First-principles data

Calculations on the N_i defect in alpha-quartz silica (total magnetization (μB): 0 for q = -1, 1 for q = -2, metastable minimum for q = -1) with hybrid DFT (HSE06) (remark: a lower electronic state was found; one charge is never the lowest (negative U); such values missed their lab check) yield a Franck–Condon relaxation energy in charge state -1 after a vertical transition from charge state -2 of 2.95 eV.

With hybrid DFT (HSE06), we obtain for a Ga atom (bonded to 4 N at 1.94 to 1.95 Å; 6.1 Å into the GaN from the interface at the Ga face (0001) of GaN) in a stack of Al2O3 layer on the (0001) surface of GaN (remark: one small model of the interface; the glass has partly ordered) a gallium partial atomic charge (IAO scheme, ground state) of 0.86 e.